- an O vacancy near the interface of HfO2 on Si(001), 5.3 Å into the amorphous HfO2 from interface 1, the upper (001) face of Si against HfO2, at a site bonded to 3 Hf: DFT-HSE06 (remark: one site in one model; one charge is only metastable; the defect moves or rebonds away from this site; not converged with the cell's size; a lower structure may be missing; this method missed its lab check; includes rebonding) ε<sub>vert</sub>(+1→+2) − E<sub>V</sub>(Si) 0.23 eV, ΔQ (+2/+1) 12.2 amu^½ Å
- interstitial H near the interface of HfO2/SiO2 on Si(110), 1.7 Å into the amorphous SiO2 from interface 4, the lower (110) face of Si against SiO2, bonded to 1 O at charge +1, bonded to 2 Hf at charge -1: DFT-HSE06 (remark: one site in one model; one charge is only metastable; the H stays a proton, with its electrons on the stack's own atoms; a charge may be bound only by the small cell; this method missed its lab check; includes rebonding) ε<sub>vert</sub>(0→+1) − E<sub>V</sub>(Si) 0.87 eV, Franck-Condon relaxation energy in charge state +1 after the vertical transition from 0 0.64 eV, ΔQ (+1/0) 4.8 amu^½ Å
- H_i in the interfacial region of SiO<sub>2</sub> on Si(110), 3.4 Å into the Si from interface 2, bonded to 2 Si at charge +1, bonded to 1 Si at charge -1: DFT-HSE06 (remark: one site in one model; a metastable level; its depth differs with its charge; this method missed its lab check; includes rebonding) ε<sub>vert</sub>(-1→0) − E<sub>V</sub>(Si) 0.40 eV, Franck-Condon relaxation energy in charge state 0 after the vertical transition from -1 0.45 eV, ΔQ (0/-1) 5.4 amu^½ Å